Simulation summary

| compound | symmetry | theory | calculated E_gap [eV] |
|---|---|---|---|
| KYSe2 | R-3m | DD-r2SCANH with spin-orbit coupling | 3.29 |
| Ba2S3 | I41md | r²SCAN | 1.87 |